First-principles data

## Ta$_{2}$VSi$_{2}$Ge (Cmmm)
r²SCAN results
DOS within ~0.2 eV of E$_{F}$: 0.495 states/eV per atom

## NbGa (Cmcm)
PBEsol results
remark: doubtful: the average over energy may be far from the value at the Fermi level itself, and can even change the other way
DOS within ~0.2 eV of E$_{F}$: 0.267 states/eV per atom

## NbS$_{2}$ (R$\bar{3}$m), -1% (0001) biaxial strain
r²SCAN results
DOS within ~0.2 eV of E$_{F}$: 0.578 states/eV per atom
mean carrier speed at the Fermi energy: 4.549 10⁵ m/s

## TaNi$_{2}$ (P6/mmm)
r2SCAN+rVV10 results
DOS within ~0.2 eV of E$_{F}$: 1.196 states/eV per atom
mean carrier speed at the Fermi energy: 3.550 10⁵ m/s

## Ti$_{3}$Cu$_{2}$Al (P4/mmm)
vdW-DF-cx results
DOS within ~0.2 eV of E$_{F}$: 1.028 states/eV per atom

## CdRuF$_{6}$ (R$\bar{3}$)
PBEsol results
DOS within ~0.2 eV of E$_{F}$: 0.845 states/eV per atom
spin polarization near the Fermi level: -100 %
Voigt–Reuss–Hill shear modulus: 13.47 GPa
Young's modulus (Voigt–Reuss–Hill average): 33.40 GPa
C11: 32.59 GPa
C12: 5.37 GPa

## Fe$_{3}$CuNi$_{2}$Ge$_{2}$ (Fmmm)
LDA results
DOS within ~0.2 eV of E$_{F}$: 0.750 states/eV per atom
spin polarization near the Fermi level: -60.63 %
max. atomic spin moment m$_{s}$: 1.961 μ_B

## Ti2IrAl3 (R-3m)
PBEsol results
DOS within ~0.2 eV of E$_{F}$: 0.778 states/eV per atom
Voigt–Reuss–Hill shear modulus: 101.9 GPa
Young's modulus (Voigt–Reuss–Hill average): 251.2 GPa
C11: 271.2 GPa
C12: 82.09 GPa
C13: 96.66 GPa

## Hf$_{3}$NbCN$_{3}$ (Immm), in the Hf$_{3}$ZrCN$_{3}$ lattice
PBEsol results
DOS within ~0.2 eV of E$_{F}$: 0.297 states/eV per atom

## A15 Mo3Sn (Pm-3n)
WC results
DOS within ~0.2 eV of E$_{F}$: 0.568 states/eV per atom

## Ir$_{2}$Cu$_{2}$Ni (C2/m)
HSE03 results
DOS within ~0.2 eV of E$_{F}$: 0.516 states/eV per atom
spin polarization near the Fermi level: -0.59 %
max. atomic spin moment m$_{s}$: 1.132 μ_B

## rutile VO$_{2}$ (P4$_{2}$/mnm)
PBEsol results
DOS within ~0.2 eV of E$_{F}$: 0.502 states/eV per atom
spin polarization near the Fermi level: 82.04 %
max. atomic spin moment m$_{s}$: 0.860 μ_B